Relaxed structures from a DFT study of In on Zn's site at the Se core of the 30° Shockley partial in ZnSe (F-43m)

They can include metastable forms and reference structures, such as a clean host or a free molecule. Learned potentials proposed many of the starting structures, and made any amorphous part.

The defect in the dipole's cell (InSe288Zn287, charge +2, net moment 1 μB), relaxed in r2SCAN:
576
Lattice="21.4935 -19.6491 0.9503 20.2659 19.6491 -1.1305 0 0 16.0278" pbc="T T T"
Se 11.011 9.397 -0.511
Zn 27.239 10.246 -0.549
Se 27.224 12.68 -0.524
Se 15.709 6.13 -0.354
Zn 24.965 6.97 -0.419
Se 17.994 9.395 -0.373
Se 24.939 9.41 -0.445
Zn 13.337 10.203 -0.424
Zn 20.308 10.215 -0.381
Se 13.353 12.671 -0.429
Se 20.308 12.667 -0.366
Zn 15.684 13.474 -0.366
Zn 22.621 13.496 -0.412
Zn 22.738 3.686 -0.259
Se 22.672 6.13 -0.347
Zn 18.026 6.942 -0.333
Se 22.65 15.947 -0.347
Zn 18.066 16.767 -0.286
Se 20.449 2.854 -0.228
Se 25.248 -0.429 -0.061
Zn 13.728 0.426 -0.06
Zn 20.611 0.408 -0.076
Zn 27.492 0.463 -0.088
Se 23.118 -3.687 0.101
Zn 18.45 -2.863 0.079
Zn 25.428 -2.887 0.132
Se 30.2 -3.627 0.239
Zn 11.516 -2.947 0.213
Se 27.864 -6.951 0.268
Zn 30.182 -6.126 0.339
Zn 9.262 -6.15 0.461
Se 9.219 -3.705 0.463
Zn 32.55 -2.911 0.573
Se 37.225 -3.712 0.652
Zn 4.702 -2.876 0.702
Se 4.829 -0.415 0.821
Se 32.766 -0.416 0.844
Se 39.687 -0.421 0.79
Zn 37.409 0.423 0.844
Zn 2.546 0.427 0.913
Se 37.589 2.871 1.049
Zn 5.121 3.69 1.219
Zn 33.086 3.794 1.189
Se 33.072 6.21 1.245
Zn 30.739 0.669 1.396
Se 30.758 3.034 1.444
Zn 28.418 7.023 1.443
Se 28.41 9.448 1.442
Se 9.92 2.925 1.539
Zn 7.511 6.918 1.456
Zn 26.063 13.469 1.499
Se 12.203 6.13 1.579
Se 26.138 6.155 1.58
Zn 14.533 6.939 1.638
Se 14.506 9.397 1.589
Se 21.465 9.393 1.621
Zn 16.83 10.206 1.628
Zn 23.771 10.216 1.566
Se 16.838 12.664 1.638
Se 23.756 12.659 1.585
Zn 19.159 13.485 1.643
Zn 12.311 3.682 1.67
Zn 26.168 3.721 1.661
Se 19.196 6.126 1.677
Zn 21.501 6.946 1.655
Se 19.201 15.941 1.709
Zn 21.522 16.78 1.672
Se 16.97 2.86 1.757
Se 23.906 2.853 1.751
Zn 19.277 3.677 1.765
Se 21.785 -0.423 1.94
Se 28.709 -0.41 1.94
Zn 17.158 0.414 1.924
Zn 24.068 0.41 1.923
Se 14.861 -0.416 1.955
In 10.126 0.352 1.97
Se 24.269 -16.771 2.114
Zn 19.648 -15.941 2.13
Se 19.624 -3.681 2.09
Zn 14.983 -2.87 2.119
Zn 21.931 -2.874 2.089
Se 19.707 -13.49 2.205
Zn 22.031 -12.673 2.2
Se 22.045 -10.217 2.217
Zn 17.417 -9.388 2.236
Zn 24.368 -9.416 2.247
Se 24.356 -6.952 2.204
Se 17.381 -6.941 2.207
Zn 19.692 -6.133 2.176
Se 12.686 -3.697 2.227
Se 26.638 -3.681 2.157
Zn 28.959 -2.896 2.2
Se 26.668 -13.504 2.257
Zn 15.126 -12.635 2.276
Se 15.103 -10.199 2.3
Zn 26.675 -6.155 2.256
Zn 12.739 -6.147 2.299
Se 29.023 -10.256 2.352
Zn 10.458 -9.4 2.433
Zn 31.339 -9.429 2.429
Se 10.436 -6.966 2.443
Se 31.351 -6.948 2.363
Zn 33.686 -6.171 2.521
Zn 8.084 -2.963 2.515
Se 33.729 -3.693 2.578
Se 5.784 -3.744 2.696
Zn 36.081 -2.896 2.659
Se 36.231 -0.429 2.832
Zn 40.857 0.423 2.8
Se 1.384 -0.409 2.913
Zn 5.91 0.444 2.851
Zn 33.987 0.466 2.867
Se 8.056 -0.607 3.047
Zn 36.48 3.723 3.064
Se 6.288 2.86 3.235
Se 34.156 2.891 3.171
Zn 31.916 7.014 3.264
Se 29.596 6.229 3.432
Zn 8.645 3.603 3.541
Zn 29.559 3.821 3.463
Se 8.682 6.078 3.482
Se 11.008 9.389 3.497
Zn 27.237 10.235 3.461
Se 27.227 12.666 3.487
Zn 11.007 6.915 3.572
Zn 24.964 6.966 3.588
Se 17.991 9.394 3.635
Se 24.937 9.404 3.562
Zn 13.334 10.198 3.585
Zn 20.306 10.213 3.627
Se 13.351 12.668 3.579
Se 20.304 12.665 3.642
Zn 15.682 13.472 3.642
Zn 22.617 13.492 3.6
Se 13.473 2.852 3.705
Se 27.339 2.885 3.669
Zn 15.793 3.678 3.745
Zn 22.739 3.685 3.747
Se 15.707 6.128 3.654
Se 22.671 6.128 3.66
Zn 18.024 6.941 3.675
Se 22.643 15.943 3.665
Zn 18.062 16.766 3.72
Se 20.45 2.853 3.779
Se 18.326 -0.414 3.937
Se 25.247 -0.429 3.945
Zn 20.618 0.407 3.928
Zn 27.492 0.461 3.918
Zn 13.758 0.417 3.969
Se 20.78 -16.774 4.126
Zn 23.114 -15.949 4.122
Se 16.152 -3.682 4.124
Se 23.117 -3.688 4.107
Zn 18.453 -2.864 4.083
Zn 25.427 -2.887 4.138
Se 11.49 -0.466 4.114
Se 23.18 -13.493 4.202
Zn 18.568 -12.661 4.214
Se 18.568 -10.211 4.236
Zn 20.885 -9.401 4.219
Se 20.86 -6.947 4.185
Zn 16.216 -6.131 4.21
Zn 23.176 -6.147 4.197
Se 30.199 -3.627 4.246
Se 16.249 -13.482 4.268
Zn 25.509 -12.69 4.26
Se 25.533 -10.226 4.261
Zn 13.943 -9.391 4.312
Zn 27.859 -9.429 4.342
Se 13.91 -6.95 4.293
Se 27.863 -6.95 4.276
Zn 30.182 -6.127 4.347
Zn 11.523 -2.94 4.253
Se 11.632 -10.209 4.416
Zn 9.283 -6.211 4.482
Se 9.256 -3.788 4.501
Zn 32.55 -2.91 4.579
Se 37.222 -3.714 4.659
Zn 4.69 -2.868 4.729
Se 32.765 -0.415 4.849
Se 39.683 -0.421 4.789
Zn 37.406 0.424 4.847
Se 4.78 -0.411 4.863
Zn 2.508 0.428 4.948
Se 37.586 2.871 5.056
Zn 5.116 3.673 5.245
Zn 33.085 3.792 5.195
Se 33.071 6.208 5.253
Zn 30.739 0.667 5.408
Se 30.757 3.032 5.451
Zn 7.512 6.911 5.471
Zn 28.416 7.014 5.45
Se 28.411 9.437 5.45
Zn 26.065 13.47 5.507
Se 9.919 2.778 5.556
Se 12.195 6.103 5.587
Se 26.136 6.15 5.588
Zn 14.519 6.926 5.647
Se 14.501 9.387 5.596
Se 21.465 9.393 5.628
Zn 16.824 10.2 5.635
Zn 23.771 10.215 5.573
Se 16.832 12.659 5.645
Se 23.758 12.657 5.592
Zn 12.243 3.64 5.68
Zn 26.168 3.717 5.668
Se 19.197 6.128 5.684
Zn 21.502 6.947 5.662
Zn 19.153 13.481 5.651
Se 19.191 15.937 5.716
Zn 21.51 16.775 5.683
Se 16.977 2.861 5.763
Se 23.905 2.852 5.759
Zn 19.28 3.68 5.771
Se 21.785 -0.422 5.948
Se 28.707 -0.411 5.947
Zn 17.185 0.417 5.936
Zn 24.068 0.409 5.93
Se 14.903 -0.419 5.972
Zn 10.17 0.36 6.048
Se 24.258 -16.771 6.128
Zn 19.646 -15.941 6.137
Se 19.624 -3.68 6.097
Zn 14.997 -2.87 6.128
Zn 21.931 -2.874 6.096
Se 19.705 -13.489 6.212
Zn 22.029 -12.673 6.208
Se 22.044 -10.217 6.225
Zn 17.416 -9.388 6.243
Se 24.354 -6.952 6.212
Se 17.38 -6.941 6.215
Zn 19.691 -6.133 6.183
Se 12.712 -3.714 6.242
Se 26.636 -3.681 6.164
Zn 28.957 -2.897 6.206
Se 26.668 -13.515 6.269
Zn 15.124 -12.636 6.282
Se 15.101 -10.2 6.308
Zn 24.366 -9.416 6.258
Zn 12.75 -6.158 6.309
Zn 26.673 -6.155 6.264
Se 29.021 -10.262 6.36
Zn 10.468 -9.44 6.44
Zn 31.337 -9.432 6.436
Se 31.349 -6.95 6.37
Se 10.462 -7.015 6.452
Zn 33.684 -6.172 6.527
Zn 8.111 -2.987 6.532
Se 33.727 -3.694 6.585
Se 5.795 -3.744 6.705
Zn 36.079 -2.896 6.665
Se 36.229 -0.429 6.837
Zn 40.828 0.427 6.809
Se 8.102 -0.596 6.871
Se 1.344 -0.415 6.929
Zn 5.91 0.412 6.9
Zn 33.986 0.466 6.874
Zn 36.478 3.724 7.071
Se 6.3 2.837 7.246
Se 34.153 2.892 7.179
Zn 31.918 7.007 7.277
Se 29.596 6.226 7.441
Zn 8.681 3.566 7.512
Zn 29.559 3.819 7.471
Se 8.685 6.056 7.484
Se 11.007 9.385 7.502
Zn 27.237 10.232 7.467
Se 27.231 12.661 7.492
Zn 11.003 6.909 7.572
Zn 24.964 6.964 7.595
Se 17.991 9.393 7.641
Se 24.936 9.402 7.569
Zn 13.332 10.195 7.591
Zn 20.305 10.211 7.633
Se 13.349 12.665 7.585
Se 20.302 12.663 7.648
Zn 15.679 13.47 7.649
Zn 22.615 13.489 7.606
Se 13.475 2.851 7.701
Se 27.339 2.883 7.677
Zn 15.786 3.677 7.747
Se 15.708 6.129 7.659
Se 22.671 6.128 7.667
Zn 18.024 6.94 7.681
Se 22.639 15.938 7.669
Zn 18.057 16.765 7.729
Se 20.452 2.854 7.786
Zn 22.74 3.685 7.755
Zn 20.623 0.409 7.94
Zn 27.491 0.46 7.926
Se 11.484 -0.453 8.015
Se 18.333 -0.413 7.955
Se 25.246 -0.429 7.953
Zn 13.737 0.41 7.955
Se 20.774 -16.772 8.135
Zn 23.109 -15.946 8.136
Se 16.157 -3.681 8.139
Se 23.116 -3.687 8.115
Zn 18.457 -2.863 8.094
Zn 25.426 -2.887 8.146
Se 23.178 -13.491 8.211
Zn 18.566 -12.66 8.221
Se 18.566 -10.21 8.244
Zn 20.883 -9.4 8.226
Se 20.859 -6.946 8.192
Zn 16.218 -6.13 8.221
Zn 23.174 -6.146 8.205
Zn 11.534 -2.898 8.241
Se 16.247 -13.482 8.276
Zn 25.511 -12.698 8.272
Se 25.533 -10.232 8.269
Zn 13.944 -9.393 8.323
Zn 27.858 -9.431 8.348
Se 13.915 -6.954 8.308
Se 27.862 -6.952 8.282
Se 30.199 -3.628 8.253
Se 11.635 -10.218 8.436
Zn 30.181 -6.128 8.353
Zn 9.297 -6.248 8.471
Se 9.297 -3.837 8.475
Zn 32.549 -2.911 8.587
Se 37.217 -3.715 8.666
Zn 4.684 -2.865 8.73
Se 39.669 -0.422 8.801
Se 4.735 -0.415 8.876
Se 32.767 -0.416 8.857
Zn 2.48 0.432 8.95
Zn 37.395 0.424 8.856
Se 37.582 2.871 9.064
Zn 33.086 3.793 9.206
Zn 5.131 3.649 9.251
Se 33.071 6.209 9.268
Zn 30.74 0.667 9.412
Se 30.757 3.032 9.459
Zn 7.515 6.902 9.465
Zn 28.417 7.016 9.458
Se 28.412 9.44 9.458
Zn 26.069 13.48 9.508
Se 9.949 2.802 9.56
Se 12.204 6.118 9.59
Se 26.137 6.152 9.595
Se 14.504 9.393 9.602
Se 21.467 9.394 9.634
Zn 16.827 10.203 9.642
Zn 23.773 10.218 9.579
Se 23.762 12.66 9.597
Zn 12.26 3.658 9.672
Zn 26.168 3.718 9.676
Se 19.198 6.128 9.69
Zn 14.525 6.933 9.651
Zn 21.503 6.948 9.669
Se 16.833 12.661 9.651
Zn 19.154 13.481 9.657
Se 19.19 15.937 9.722
Zn 21.51 16.774 9.686
Se 16.975 2.863 9.768
Se 23.906 2.853 9.767
Zn 19.278 3.68 9.777
Zn 17.169 0.418 9.943
Zn 24.07 0.41 9.94
Se 14.885 -0.413 9.975
Se 21.787 -0.422 9.96
Se 28.708 -0.411 9.955
Zn 10.284 0.38 9.973
Se 24.259 -16.771 10.135
Zn 19.64 -15.938 10.145
Se 19.625 -3.68 10.108
Zn 14.992 -2.862 10.136
Zn 21.931 -2.873 10.105
Se 8.089 -0.599 10.058
Se 19.703 -13.488 10.219
Zn 22.027 -12.671 10.215
Se 22.043 -10.215 10.231
Se 24.354 -6.952 10.218
Se 17.381 -6.94 10.226
Zn 19.692 -6.132 10.192
Se 12.707 -3.701 10.241
Se 26.636 -3.681 10.171
Zn 28.958 -2.897 10.213
Se 26.672 -13.531 10.277
Zn 15.125 -12.637 10.292
Se 15.102 -10.2 10.32
Zn 17.416 -9.387 10.252
Zn 24.366 -9.416 10.263
Zn 26.673 -6.155 10.27
Zn 12.746 -6.144 10.314
Se 29.022 -10.268 10.363
Zn 31.336 -9.434 10.44
Se 31.349 -6.951 10.376
Zn 10.468 -9.432 10.455
Se 10.46 -7.007 10.469
Zn 33.684 -6.173 10.534
Zn 8.124 -2.975 10.466
Se 33.726 -3.695 10.592
Se 5.805 -3.735 10.702
Zn 36.078 -2.896 10.674
Se 36.229 -0.43 10.85
Zn 40.82 0.428 10.818
Se 1.331 -0.417 10.935
Zn 6.013 0.375 10.895
Zn 33.985 0.465 10.884
Zn 36.478 3.724 11.08
Se 34.154 2.891 11.189
Se 6.331 2.815 11.254
Zn 31.916 7.017 11.289
Se 29.596 6.23 11.449
Zn 8.696 3.582 11.498
Zn 29.559 3.822 11.479
Se 8.689 6.069 11.487
Se 11.009 9.391 11.509
Zn 27.239 10.242 11.471
Se 27.231 12.673 11.495
Zn 11.007 6.916 11.572
Zn 24.965 6.968 11.602
Se 17.994 9.395 11.648
Se 24.939 9.407 11.575
Zn 13.334 10.2 11.597
Zn 20.308 10.214 11.64
Se 13.351 12.669 11.592
Zn 22.619 13.494 11.609
Se 13.476 2.86 11.707
Se 27.34 2.885 11.685
Se 15.711 6.131 11.666
Se 22.672 6.13 11.674
Zn 18.026 6.942 11.687
Se 20.306 12.665 11.654
Zn 15.682 13.472 11.656
Se 22.646 15.942 11.671
Zn 18.061 16.766 11.737
Se 20.45 2.855 11.793
Zn 15.788 3.678 11.752
Zn 22.738 3.686 11.762
Zn 13.702 0.417 11.946
Zn 20.616 0.409 11.948
Zn 27.493 0.461 11.933
Se 11.434 -0.434 12.003
Se 18.324 -0.413 11.962
Se 25.248 -0.429 11.961
Se 20.772 -16.771 12.141
Zn 23.107 -15.945 12.137
Se 16.152 -3.679 12.147
Se 23.117 -3.687 12.123
Zn 18.453 -2.862 12.102
Se 23.177 -13.489 12.216
Zn 18.567 -12.66 12.23
Zn 20.884 -9.4 12.234
Se 20.86 -6.946 12.2
Zn 16.216 -6.127 12.229
Zn 23.176 -6.146 12.212
Zn 11.514 -2.884 12.223
Zn 25.428 -2.886 12.153
Se 16.248 -13.482 12.285
Zn 25.512 -12.698 12.27
Se 18.567 -10.211 12.252
Se 25.534 -10.231 12.273
Zn 13.942 -9.389 12.33
Zn 27.859 -9.43 12.349
Se 27.863 -6.951 12.287
Se 13.911 -6.948 12.314
Se 30.199 -3.628 12.26
Zn 30.182 -6.128 12.359
Se 11.632 -10.206 12.453
Zn 9.283 -6.189 12.464
Se 9.261 -3.767 12.461
Zn 32.549 -2.91 12.594
Se 37.221 -3.713 12.674
Zn 4.693 -2.856 12.725
Se 39.677 -0.422 12.818
Se 4.767 -0.409 12.852
Se 32.765 -0.416 12.866
Zn 2.507 0.428 12.927
Zn 37.402 0.423 12.868
Se 37.585 2.871 13.071
Zn 5.13 3.652 13.231
Zn 33.086 3.794 13.213
Se 33.072 6.21 13.274
Zn 30.74 0.669 13.425
Se 30.758 3.034 13.467
Zn 7.511 6.917 13.46
Zn 28.418 7.024 13.464
Se 28.41 9.45 13.464
Zn 26.067 13.484 13.51
Se 9.95 2.84 13.564
Se 12.208 6.129 13.596
Se 26.138 6.156 13.602
Se 14.508 9.398 13.609
Se 21.467 9.395 13.641
Zn 16.831 10.207 13.648
Zn 23.773 10.22 13.585
Se 23.761 12.663 13.603
Zn 12.268 3.673 13.673
Zn 26.168 3.722 13.683
Se 19.197 6.127 13.698
Zn 14.532 6.939 13.656
Zn 21.502 6.948 13.676
Se 16.838 12.665 13.658
Zn 19.16 13.485 13.663
Se 19.2 15.941 13.729
Zn 21.522 16.779 13.689
Se 16.971 2.861 13.775
Se 23.906 2.854 13.773
Zn 19.276 3.678 13.785
Zn 10.178 0.415 13.917
Zn 17.152 0.415 13.946
Zn 24.068 0.411 13.946
Se 8.04 -0.56 14.027
Se 14.858 -0.412 13.972
Se 21.785 -0.422 13.965
Se 28.709 -0.411 13.962
Se 24.264 -16.772 14.133
Se 19.624 -3.68 14.115
Zn 14.982 -2.863 14.141
Zn 21.931 -2.873 14.112
Zn 19.644 -15.94 14.153
Se 19.706 -13.489 14.227
Zn 22.029 -12.672 14.221
Se 22.045 -10.216 14.238
Se 24.356 -6.952 14.224
Se 17.381 -6.94 14.232
Zn 19.692 -6.132 14.199
Se 12.688 -3.697 14.233
Se 26.638 -3.681 14.178
Zn 28.958 -2.897 14.22
Se 26.673 -13.528 14.276
Zn 15.126 -12.634 14.299
Se 15.103 -10.198 14.326
Zn 17.417 -9.387 14.259
Zn 24.367 -9.415 14.267
Zn 26.675 -6.155 14.276
Zn 12.738 -6.144 14.316
Se 29.022 -10.257 14.368
Zn 31.338 -9.43 14.446
Se 31.35 -6.948 14.384
Zn 10.457 -9.394 14.463
Se 10.435 -6.96 14.477
Zn 33.685 -6.171 14.541
Zn 8.094 -2.89 14.473
Se 33.728 -3.693 14.6
Se 5.802 -3.733 14.704
Zn 36.081 -2.896 14.681
Zn 40.851 0.425 14.826
Se 1.373 -0.411 14.939
Se 36.23 -0.43 14.858
Zn 6.042 0.407 14.884
Zn 33.988 0.465 14.89
Zn 36.48 3.723 15.086
Se 34.156 2.89 15.194
Se 6.304 2.846 15.261
Zn 31.915 7.023 15.29
Zn 8.641 3.632 15.444
Zn 29.559 3.825 15.485
Se 8.686 6.098 15.493
Se 29.596 6.234 15.454
Zn 11.014 6.924 15.578
Se 13.471 2.858 15.715
Se 27.34 2.887 15.691
Zn 15.792 3.678 15.762
Se 11.439 -0.476 15.928
Se 18.317 -0.413 15.962
Se 20.781 -16.772 16.147
Zn 23.115 -15.948 16.139
Se 16.146 -3.679 16.149
Se 23.181 -13.492 16.222
Zn 18.569 -12.661 16.237
Zn 20.886 -9.401 16.24
Se 20.862 -6.947 16.206
Zn 16.214 -6.129 16.233
Zn 23.177 -6.146 16.218
Se 16.25 -13.483 16.29
Zn 25.511 -12.692 16.268
Se 18.569 -10.212 16.258
Se 25.534 -10.227 16.278
Zn 13.942 -9.385 16.335
Se 13.906 -6.943 16.317
Se 11.629 -10.198 16.448
Zn 27.86 -9.429 16.359
